{"formula": "L12 Pd3Fe", "xc": "DFT (PBEsol)", "V/N [Å³ per atom]": 14.0}